a 5-atom Cu nanocluster on the Si(100)-(2×1) surface whose dimer atoms are each terminated by one Cl was studied in r²SCAN+rVV10 (remark: this method missed its lab check; reactions weren't searched for, so a lower one may exist), where its energy difference E(surface bonds broken) − E(lowest intact form) equals -1.66 eV.
Within PBEsol, Nb_6 on θ-TaN(0001) terminated by 1 ML NH at the next N sites (remark: an idealized termination; the same calculation in r2SCAN+rVV10 missed its lab check; reactions weren't searched for, so a lower one may exist) is found to have an energy difference E(surface bonds broken) − E(lowest intact form) of -11.38 eV.
Within r²SCAN+rVV10, Mn_4 on α-cristobalite SiO2(101) with 4.9 F/nm² (remark: this method missed its lab check; reactions weren't searched for, so a lower one may exist) is found to have an energy difference E(surface bonds broken) − E(lowest intact form) of -0.77 eV.
Nb_2/β-Mo2N(001) (bare surface) was studied in PBEsol (remark: the same calculation in r2SCAN+rVV10 missed its lab check; reactions weren't searched for, so a lower one may exist), where its energy difference E(surface bonds broken) − E(lowest intact form) equals -0.22 eV.